First-principles data

Task: estimate the DFT (r2SCAN) result for Mg4Pt5In (P4/mmm).
Answer: bulk modulus K 141 GPa

Q: What does r²SCAN+U shifted to the HSE06 gap give for Rb2KUCl8 (P2/m)?
A: The calculated optical absorption onset relative to E_g is 0.05 eV, the energy at which direct absorption first reaches 10 per micrometre is 2.38 eV, the α at 589 nm (direct transitions only) is 0.00 per μm and the ideal solar cell efficiency η (thickness L = 0.5 μm, direct absorption) is 14.8 %.

Q: What does r²SCAN+rVV10 give for MgTeO₃·6H₂O (R3)?
A: The DOS effective mass m_d* of the conduction band is 5.1 m_e, the effective density of states for electrons at T = 300 K is 2.9e+20 cm^-3, the E_CB2 − E_CB1 is 0.08 eV, the hole mass is 6.3 m_e, the DOS effective mass m*_DOS (holes) is 20 m_e and the effective density of states at the valence band edge at 300 K is 2.3e+21 cm^-3.

Q: What does DFT (r2SCAN) give for Ga₂RuCoLa (I4̄m2)?
A: The La local moment is 0.11 μB, the Co local moment is -0.75 μB and the Ru local moment is 0.31 μB.